r2SCAN run on NiMnSrGe2 (space group I-4m2, no. 119) finished: electronic DOS in a window of about ±0.2 eV centered on the Fermi energy = 0.444 states/eV per atom, spin polarisation near the Fermi level = 30.97 %, Hill-averaged shear modulus GH = 45.09 GPa, Hill-averaged Young's modulus = 112.0 GPa, C11 = 148.6 GPa, C12 = 30.15 GPa
r2SCAN run on USbS (space group P4/nmm, no. 129), (1 0 0) facet, 4.0 Å film finished: electronic DOS in a window of about ±0.2 eV centered on the Fermi energy = 0.686 states/eV per atom, spin polarisation near the Fermi level = 93.54 %, highest spin moment of any atom = 2.657 μ_B
BLYP run on CoMn4Ti5 (space group P4/mmm, no. 123) finished: electronic DOS in a window of about ±0.2 eV centered on the Fermi energy = 0.897 states/eV per atom, spin polarisation near the Fermi level = -48.61 %, highest spin moment of any atom = 1.107 μ_B
HSE06 run on Zn3PtBa (space group I4mm, no. 107), (1 0 0) facet, 6.6 Å film finished: electronic DOS in a window of about ±0.2 eV centered on the Fermi energy = 0.336 states/eV per atom
PBEsol run on NbCo2Ni (space group R-3m), (0001) surface, 12.3 Å film finished: electronic DOS in a window of about ±0.2 eV centered on the Fermi energy = 0.906 states/eV per atom, spin polarisation near the Fermi level = -51.58 %, highest spin moment of any atom = 0.845 μ_B
HLE17 run on ZnW2Ti3 (space group P4/mmm, no. 123), (1 1 0) facet, 9.0 Å film finished: electronic DOS in a window of about ±0.2 eV centered on the Fermi energy = 1.404 states/eV per atom
optB88-vdW run on Bi2In2Au3 (space group C2/m, no. 12), (1 1 0) facet, 4.1 Å film finished: electronic DOS in a window of about ±0.2 eV centered on the Fermi energy = 0.541 states/eV per atom
HSE06 run on Sr2Zr2Sb2OF2 (space group I4/mmm) finished: electronic DOS in a window of about ±0.2 eV centered on the Fermi energy = 0.278 states/eV per atom